Computed values

Formula & System & Theory & Remark & Result \\
\hline
CCHCHCHC(C)O* → CCHCHCC(C)O* + H* on Ir(211) & - & harmonic transition-state theory on optB88-vdW//rev-vdW-DF2 & the same calculation in rev-vdW-DF2 missed its lab check on barriers & log10 of the forward rate constant in s⁻¹ at 200 °C 5.2; log10 of the forward rate constant in s⁻¹ at 300 °C 6.6; log10 of the forward rate constant in s⁻¹ at 400 °C 7.6; lg(k$_{rev}$/s⁻¹) at 300 °C, site-normalised, unit coverages 4.7 \\
reaction Sc(N(CH3)2)2* + H* → Sc(N(CH3)2)* + HN(CH3)2* on Al/Sc-terminated Al3Sc(111) & - & harmonic transition-state theory on RPBE//rev-vdW-DF2 & the saddle is only one stage's, and another may be higher; DFT didn't follow the whole path & log10 of the site-normalized forward rate constant in s⁻¹ at unit coverages, 200 °C 4.3; log10 of the site-normalized forward rate constant in s⁻¹ at unit coverages, 300 °C 6.1; log10 of the site-normalized forward rate constant in s⁻¹ at unit coverages, 400 °C 7.3; lg(k$_{rev}$/s⁻¹) at 300 °C, site-normalised, unit coverages 11.3 \\
the reaction Co(tmeda)Cl* → Co(tmeda)* + Cl* on Si-terminated CoSi2(111) & tmeda: tetramethylethylenediamine & harmonic transition-state theory on optB88-vdW//rev-vdW-DF2 & the same calculation in rev-vdW-DF2 missed its lab check on barriers; no saddle was found on the path & log10 of the forward rate constant in s⁻¹ at 200 °C 12.0; log10 of the forward rate constant in s⁻¹ at 300 °C 12.3; log10 of the forward rate constant in s⁻¹ at 400 °C 12.6; lg(k$_{rev}$/s⁻¹) at 300 °C, site-normalised, unit coverages 9.1 \\
the reaction CHNH2* → NH2* + CH* on Al-terminated γ-TiAl(110) & - & harmonic transition-state theory on RPBE//rev-vdW-DF2 & - & log10 of the forward rate constant in s⁻¹ at 200 °C 8.8; log10 of the forward rate constant in s⁻¹ at 300 °C 9.6; log10 of the forward rate constant in s⁻¹ at 400 °C 10.2; lg(k$_{rev}$/s⁻¹) at 300 °C, site-normalised, unit coverages -3.2 \\